First-principles data

[PBE+D3(BJ)] Ti2CO2 in I-4m2, point defect P_C, 1 of 5 replaced: ΔE_sub = -1.40 eV
[DFT (LDA)] TiAgZn3P4 in P-43m, S substituting for P, 1 in 16 (remark: doubtful: it includes the strain energy of another functional's geometry): ΔE_sub = -1.78 eV
[DFT-PBE] ordered Cd0.5Zn0.5As2 in F222, point defect Te_As, 1 of 16 replaced (remark: doubtful): ΔE_sub = 0.40 eV
[optB88-vdW] Pt3CuAl8 in Cmmm, point defect Ga_Al (next to 4 Pt), 1 of 16 replaced (remark: doubtful: it includes the strain energy of another functional's geometry): ΔE_sub = 0.60 eV
[DFT-r2SCAN] rock-salt SnSe in Fm-3m, point defect In_Sn, 1 of 16 replaced (remark: doubtful: it includes the strain energy of another functional's geometry): ΔE_sub = -0.09 eV
[DFT-PBE] potarite (PdHg), point defect Ga_Hg, 1 of 16 replaced (remark: doubtful): ΔE_sub = -0.63 eV
[AM05] InGaAlSb3 in P3m1, point defect Pb_In, 1 in every 4, with +1% equibiaxial strain parallel to (0001) in the ordered crystal's frame (remark: doubtful: it includes the strain energy of another functional's geometry): ΔE_sub = 0.86 eV
[optB88-vdW] ordered Hf0.75Ti0.25N in Pm-3m, point defect C_N (next to 4 Hf and 2 Ti), 1 of 16 replaced (remark: doubtful: it includes the strain energy of another functional's geometry): ΔE_sub = 1.42 eV
[LAK] Nb2SC MAX phase, point defect P_C, 1 of 8 replaced (remark: doubtful: it includes the strain energy of another functional's geometry): ΔE_sub = 0.38 eV
[PET-OMat-S (machine-learned potential)] WVS2Te2 in P3m1, point defect Br_Te (next to 3 V), 1 of 8 replaced (remark: doubtful: it includes the strain energy of another functional's geometry): ΔE_sub = -0.64 eV
[r2SCAN+rVV10] Hf3TiS5Se3 in P3m1, point defect Bi_Ti, 1 of 4 replaced (remark: doubtful: it includes the strain energy of another functional's geometry): ΔE_sub = 3.91 eV
[PET-MAD-S 1.6 (machine-learned potential)] InN in F-43m, Ge substituting for In, 1 in 16: ΔE_sub = -0.70 eV